DFT results

* Sr3Ca3Pt3Ag2Au [C2], +2.4% biaxial strain in the (100) plane, other dimensions held: GGA-PBEsol frequency of the lowest Γ-point optical mode (negative values denote imaginary frequencies) 48.14 cm-1